DFT results

Within G₀W₀@r2SCAN, with spin-orbit coupling where it matters, averaged at 300 K, over all directions, TmAgSe2 [Pnma] (start: r²SCAN, carriers: holes) (remark: without spin-orbit coupling) is found to have a direction-averaged hole mass from G0W0 of 0.72 m_e.